Computed values

crystal	symmetry	case	functional	remark	result
ordered AlW<sub>0.5</sub>Mo<sub>0.5</sub>	C2/m, no. 12	biaxial ε<sub>∥</sub> = +1%, (001) plane	DFT-PBEsol	-	density of states within about 0.2 eV of the Fermi energy 0.512 states/eV per atom; average band velocity magnitude at E<sub>F</sub> 6.321 10⁵ m/s; energy relative to the unstrained structure 3.506 meV/atom; average in-plane stress (σ<sub>xx</sub> + σ<sub>yy</sub>)/2 (tensile > 0) 3.732 GPa
ordered Ge<sub>0.7</sub>Sn<sub>0.3</sub>	Imm2, no. 44	-	DFT (r2SCAN)	doubtful	density of states within about 0.2 eV of the Fermi energy 0.018 states/eV per atom